Calculated properties

With DFT (r2SCAN), we obtain for LaPdAl$_2$ in No. 63 a main component V$_{zz}$ of the EFG tensor at La of 15.3 ×10²¹ V/m², an asymmetry parameter of the electric field gradient at La of 0.83, a magnitude of the La quadrupole coupling constant of 76.3 MHz, a highest nuclear quadrupole resonance frequency of lanthanum of 15.1 MHz, a main component V$_{zz}$ of the EFG tensor at Pd of -3.18 ×10²¹ V/m² and an asymmetry parameter of the electric field gradient at Pd of 1.

With r2SCAN+rVV10, we obtain for ZnIn2Te3Se in P1 a main component V$_{zz}$ of the EFG tensor at Zn of -0.76 ×10²¹ V/m², an asymmetry parameter of the electric field gradient at Zn of 0.36, a magnitude of the Zn quadrupole coupling constant of 2.25 MHz, a highest nuclear quadrupole resonance frequency of zinc of 0.659 MHz, a main component V$_{zz}$ of the EFG tensor at Se of -17.9 ×10²¹ V/m² and an asymmetry parameter of the electric field gradient at Se of 0.37.

Calculations on NaPbMnO$_4$ in No. 74 with r2SCAN+U yield a main component V$_{zz}$ of the EFG tensor at Na of 0.56 ×10²¹ V/m², an asymmetry parameter of the electric field gradient at Na of 0.46, a magnitude of the Na quadrupole coupling constant of 1.40 MHz, a highest nuclear quadrupole resonance frequency of sodium of 0.727 MHz, a main component V$_{zz}$ of the EFG tensor at Pb of 27.4 ×10²¹ V/m² and an asymmetry parameter of the electric field gradient at Pb of 0.96.

Calculations on Sr$_2$NiIn$_2$ in No. 12 with DFT (r2SCAN) yield a main component V$_{zz}$ of the EFG tensor at Ni of -0.81 ×10²¹ V/m², an asymmetry parameter of the electric field gradient at Ni of 0.77, a magnitude of the Ni quadrupole coupling constant of 3.17 MHz and a highest nuclear quadrupole resonance frequency of nickel of 1.74 MHz.

Calculations on NbNiSi in No. 62 with DFT (r2SCAN) yield a main component V$_{zz}$ of the EFG tensor at Nb of 3.55 ×10²¹ V/m², an asymmetry parameter of the electric field gradient at Nb of 0.80, a magnitude of the Nb quadrupole coupling constant of 27.5 MHz, a highest nuclear quadrupole resonance frequency of niobium of 4.33 MHz, a main component V$_{zz}$ of the EFG tensor at Ni of 1.90 ×10²¹ V/m² and an asymmetry parameter of the electric field gradient at Ni of 0.01.

With r2SCAN+rVV10, we obtain for NaAg$_3$Br$_4$ in No. 121 a main component V$_{zz}$ of the EFG tensor at Na of 0.033 ×10²¹ V/m², an asymmetry parameter of the electric field gradient at Na of 0.00, a magnitude of the Na quadrupole coupling constant of 0.084 MHz, a highest nuclear quadrupole resonance frequency of sodium of 0.042 MHz, a main component V$_{zz}$ of the EFG tensor at Br of -10.6 ×10²¹ V/m² and an asymmetry parameter of the electric field gradient at Br of 0.09.

Calculations on VMnRu$_2$ in No. 123 with DFT (r2SCAN) yield a main component V$_{zz}$ of the EFG tensor at V of -0.68 ×10²¹ V/m², an asymmetry parameter of the electric field gradient at V of 0.00, a magnitude of the V quadrupole coupling constant of 0.850 MHz, a highest nuclear quadrupole resonance frequency of vanadium of 0.182 MHz, a main component V$_{zz}$ of the EFG tensor at Mn of -0.26 ×10²¹ V/m² and an asymmetry parameter of the electric field gradient at Mn of 0.00.

With DFT (r2SCAN), we obtain for CaPd4ZnGa2 in R-3m a main component V$_{zz}$ of the EFG tensor at Ca of -1.88 ×10²¹ V/m², an asymmetry parameter of the electric field gradient at Ca of 0.00, a magnitude of the Ca quadrupole coupling constant of 1.86 MHz, a highest nuclear quadrupole resonance frequency of calcium of 0.398 MHz, a main component V$_{zz}$ of the EFG tensor at Zn of -1.65 ×10²¹ V/m² and an asymmetry parameter of the electric field gradient at Zn of 0.00.